DFT results

r²SCAN+rVV10 run on monoclinic Al2Cu5Te7 (C2) finished: worst-axis resistivity scaling figure of merit ρ_0 × λ = 29.8 ×10⁻¹⁶ Ω m²